Calculated properties

Q: What does LDA give for ordered Ba₃Si₀.₅Ge₀.₅O [No. 121] (remark: doubtful: it includes the strain energy of another functional's geometry)?
A: The enthalpy of mixing ΔH_mix from the I4/mcm end members Ba₃GeO and Ba₃SiO is 0.604 meV/atom.